Relaxed structures from a DFT study of an ordered monolayer of the thiol C12H26S (R-SH → RS* + H*, R = dodecyl, H* on a surface anion) on bare RuO2(110)

They can include metastable forms, forms that only their symmetry keeps from distorting, and reference structures, such as a clean host or a free molecule. Many lattices were held, and may come from another functional. Learned potentials proposed many of the starting structures, and made any amorphous part.

A slab (12 C, 26 H, 24 O, 12 Ru and 1 S atoms), relaxed in rev-vdW-DF2 with the first 12 atoms held:
75
Lattice="0.9744 6.9692 0 -5.1393 3.4846 0 0 0 48" pbc="T T F"
O 0 0 1
O -2.569 1.742 1
Ru -1.285 0.871 2.229
O -0.202 2.467 2.229
Ru -3.854 2.613 2.229
O -2.772 4.21 2.229
Ru -0.797 4.356 2.229
Ru -3.367 6.098 2.229
O -1.393 6.244 2.229
O -3.962 7.986 2.229
O 0 0 3.457
O -2.569 1.742 3.457
O -0.795 4.36 4.135
O -3.362 6.106 4.13
Ru -2.564 1.749 5.406
O -0.594 1.885 5.39
Ru -5.135 3.488 5.414
O -3.166 3.63 5.388
Ru -2.094 5.243 5.362
O -0.994 6.834 5.398
Ru -4.632 6.964 5.362
O -3.559 8.574 5.397
O -0.796 4.36 6.56
O -3.374 6.087 6.629
O -2.56 1.755 7.341
O -5.122 3.494 7.367
Ru -0.799 4.359 8.435
Ru -1.279 0.869 8.617
O -0.211 2.492 8.617
Ru -3.851 2.613 8.626
O -2.743 4.213 8.629
Ru -3.375 6.106 8.649
O -1.388 6.228 8.563
O -3.987 7.987 8.585
O -5.125 3.503 9.716
O -1.599 8.681 9.968
H -2.018 7.952 10.519
H -1.151 3.567 10.794
S -3.14 6.225 10.945
H -4.288 8.346 11.29
C -4.35 7.339 11.744
H -0.638 2.221 11.795
C -0.643 3.325 11.754
H -3.362 3.458 11.93
H -1.517 4.993 12.821
H -3.97 7.428 12.777
C -2.901 3.33 12.927
C -1.478 3.892 12.901
H 0.438 6.997 13.024
H -2.858 2.238 13.112
H -3.842 5.083 13.763
H -0.97 3.67 13.86
C -3.79 3.997 13.974
C 0.906 6.91 14.026
H -1.886 7.088 14.18
H -4.182 9.31 14.245
H -1.02 1.702 14.846
H -3.323 3.909 14.976
C 0.022 7.59 15.071
C -1.387 7.006 15.167
H -1.324 5.922 15.381
H -4.155 7.141 15.358
H -2.318 8.767 16.012
H -0.461 0.553 16.061
C -2.25 7.684 16.232
C -3.659 7.104 16.349
H -1.321 3.795 16.51
H -3.597 6.03 16.612
H 0.549 5.417 17.099
H -1.742 7.608 17.214
C 0.607 4.347 17.373
C -0.802 3.766 17.483
H -0.774 2.713 17.807
H -1.418 4.325 18.206
H -4.037 7.798 18.361

A slab (12 C, 26 H, 24 O, 12 Ru and 1 S atoms), relaxed in rev-vdW-DF2 with the first 12 atoms held:
75
Lattice="5.1393 -3.4846 0 3.544 5.2269 0 0 0 48" pbc="T T F"
O 2.57 -1.742 1
O 0 0 1
Ru 3.855 -2.614 2.229
O 4.937 -1.017 2.229
Ru 1.285 -0.871 2.229
O 2.367 0.725 2.229
Ru 4.342 0.871 2.229
O 6.316 1.017 2.229
Ru 1.772 2.613 2.229
O 3.747 2.759 2.229
O 2.57 -1.742 3.457
O 0 0 3.457
O 4.339 0.865 4.135
O 1.769 2.609 4.137
O 4.537 -1.606 5.395
Ru 5.61 0.002 5.367
O 1.967 0.138 5.394
O 6.707 1.598 5.389
Ru 3.067 1.73 5.367
Ru 8.678 1.737 5.41
O 4.141 3.34 5.389
Ru 6.11 3.482 5.402
O 4.344 0.877 6.629
O 1.775 2.61 6.577
O 2.566 -1.74 7.334
O 8.671 1.73 7.367
Ru 1.783 2.62 8.468
Ru 3.852 -2.605 8.614
O 4.963 -1.018 8.584
Ru 1.285 -0.869 8.616
O 2.374 0.747 8.586
Ru 4.362 0.861 8.638
O 6.322 1.009 8.59
O 3.742 2.744 8.627
O 5.137 -3.478 9.706
O 2.561 -1.732 9.986
H 2.972 -1.002 10.528
H 7.191 -0.201 10.627
H 5.029 -1.55 11.035
S 4.252 0.751 10.957
C 5.265 -0.633 11.599
C 6.773 -0.429 11.645
H 2.087 2.093 11.94
H 4.117 4.421 11.876
H 6.902 1.658 12.233
H 4.889 -0.772 12.628
C 7.24 0.669 12.6
C 3.613 4.15 12.821
H 2.5 0.172 13.119
H 3.945 3.121 13.059
H 6.728 0.504 13.57
H 5.293 -2.598 13.737
C 0.526 -0.138 13.936
C 2.046 -0.102 14.091
H 2.413 -1.123 14.322
H 4.489 1.258 14.331
H 2.152 1.886 14.946
H 3.607 4.782 14.894
C 2.534 0.868 15.167
C 4.056 0.919 15.293
H 4.444 -0.106 15.463
H 6.493 2.225 15.569
H 2.096 0.586 16.144
H 4.147 2.856 16.251
C 4.543 1.834 16.417
C 6.065 1.895 16.536
H 6.461 0.875 16.713
H 4.974 -1.966 16.795
H 4.111 1.492 17.378
H 2.606 -1.385 17.47
C 6.555 2.828 17.645
C 4.536 -2.333 17.737
H 4.965 -3.331 17.933
H 4.868 -1.662 18.545
H 6.136 2.494 18.612
